compound	symmetry	system	functional	remark	interatomic distance of the most elongated In-As neighbor pair at 32.5% strain in tension [Å]
InAs	F$\bar{4}$3m, No. 216	under a constant hydrostatic pressure of 8 GPa, in tension along [100], other stresses relaxed, stress and strain counted from the hydrostatic state	r²SCAN	past the first instability in r2SCAN	2.689